First-principles data

CaPdAu [Imma] / GGA-PBEsol / energy of formation: -0.72 eV per atom
La4Pt4SbAs3 [Imm2, no. 44] / r²SCAN / energy of formation: -1.43 eV per atom
Cu6SnWSeS7 [R3m] / r²SCAN / energy of formation: -0.49 eV per atom
YB2 [I4/mmm, no. 139] / RPA@r2SCAN (remark: doubtful: it includes the strain energy of another functional's geometry) / energy of formation: 0.27 eV per atom
Nb8AsP7 [Cmm2, no. 35] / MS0 / energy of formation: -0.94 eV per atom
La4N3 [I4/mmm, no. 139] / optB88-vdW (remark: doubtful: it includes the strain energy of another functional's geometry) / energy of formation: -1.30 eV per atom
CaB2GeO6 [R-3, no. 148] / r2SCAN+rVV10 / energy of formation: -2.65 eV per atom
Ni3Zn3Ge [R-3m, no. 166] / rev-vdW-DF2 / energy of formation: -0.20 eV per atom
BaHfAu2Ga2 [P-6m2] / r²SCAN / energy of formation: -0.67 eV per atom
ZrPdIn [P63/mmc, no. 194] / SevenNet-l3i5 (machine-learned potential) / energy of formation: -0.61 eV per atom
Sr4ZnCdP2As2 [Pm, no. 6] / r2SCAN+D3(BJ) / energy of formation: -1.05 eV per atom
BaCd2O3 [Immm] / GGA-PBEsol / energy of formation: -1.56 eV per atom
MgNi3Ag2 [P-3m1, no. 164] / RPA@r2SCAN / energy of formation: 0.12 eV per atom
CuYCl4 [I-4, no. 82] / HSE / energy of formation: -1.74 eV per atom
GdNiAs [P63/mmc, no. 194] / GGA-PBEsol / energy of formation: -1.11 eV per atom
CsRb2TlCl6 [R3] / WC / energy of formation: -1.75 eV per atom